Computed values

r2SCAN with HSE06 band edges gives ReSi on ZnO(10-10) (remark: this method failed its lab check) a Schottky barrier height for electrons of -0.09 eV and a Schottky barrier height for holes of 2.59 eV.